First-principles data

Compound  Symmetry  Method  Remark  Result
Ca2 Na3 O6 Tc1  C2/m, monoclinic  DFT-r2SCAN  -  energy above the convex hull 1 meV atom⁻¹; atomization energy per atom 4.82 eV atom⁻¹; ρ_calc 3.79 g cm⁻³
K2B4O5(OH)4·H2O  P-1  r2SCAN shifted to the HSE06 gap  -  energy at which direct absorption first reaches 1 per micrometre 7.53 eV; theoretical onset energy in excess of the band gap Eg 0.43 eV; energy at which direct absorption first reaches 10 per micrometre 9.09 eV; α_direct at λ = 589 nm 0.00 per μm; photovoltaic efficiency limit of a 0.5 μm film from direct optical transitions 0.0 %
Ce4UO10  I4/m  DFT-HSE06  -  theoretical Eg (direct) 0.29 eV
Cr30 P19 Zr2  P-6, hexagonal  DFT-r2SCAN  metallic, and in good metals electrons carry most of the heat  ratio of bulk modulus to shear modulus 1.12; longitudinal speed of sound 6.52 km/s; transverse sound velocity 4.16 km/s; mean sound velocity vm 4.58 km/s; Debye temperature θD 582 K; κL,min 1.5 W m⁻¹ K⁻¹
Ba2 N1 P1 Zn1  P2_1/m, monoclinic  r2SCAN+rVV10  -  electric field gradient Vzz at N 2.45 ×10²¹ V/m²; EFG asymmetry parameter η at the N site 0.99; modulus of the nitrogen nuclear quadrupole coupling e²Qq/h 1.21 MHz; highest ν_NQR(N) 1.21 MHz
LaUPu2O8  Pmmm  r2SCAN+U  -  mean Bader effective charge QB of La 2.16 e; mean Bader effective charge QB of U 2.87 e; mean Bader effective charge QB of Pu 2.51 e; mean Bader effective charge QB of O -1.26 e
(C12H14N2)Cl2  P-1  r2SCAN+rVV10  -  effective hole mass mh parallel to [110] 3.5 m0; hole effective mass along a direction 26° from [1−11] 11 m0; hole effective mass along a direction 18° from [1−1−1] 23 m0
BaNpMoO6  C2  r2SCAN+U  -  volume per atom 16.7 Å³/atom